DFT results

Calculations on RaCaPd2O6 (No. 156) with DFT (r2SCAN) yield an electron effective mass of 2.64 m₀.
With PET-MAD-S 1.6 (machine-learned potential), we obtain for TaVPd2 (P4mm) a B0 of 190 GPa.
Calculations on FePb3SeTe3 (No. 160) with DFT (r2SCAN) (remark: not the ground state; doubtful: the run may have ended in a false, metastable or unconverged electronic or spin state) yield a mean density of states in a window of roughly ±0.2 eV centred on EF of 0.423 states/eV per atom and a spin polarisation near the Fermi level of -98.07 %.
Calculations on Ba4PbTe5 (No. 139) with hybrid DFT (HSE06) yield a formation energy from the elements of -1.71 eV per atom.
Calculations on SrIrZn2 (No. 160) (biaxial ε∥ = -4.5%, (0001) plane) with SCAN yield a mean density of states in a window of roughly ±0.2 eV centred on EF of 0.432 states/eV per atom and a mean magnitude of the group velocity on the Fermi surface of 3.990 10⁵ m/s.
Calculations on Re3Si (No. 223) with WC yield a mean density of states in a window of roughly ±0.2 eV centred on EF of 0.932 states/eV per atom.
Calculations on Sc2Se3 (No. 11) with r2SCAN+D3(BJ)-ATM (remark: doubtful) yield an electron effective mass of 0.78 m₀.
With hybrid DFT (HSE06), we obtain for MgHg2ZnTeS3 (No. 8) a formation energy from the elements of -0.67 eV per atom.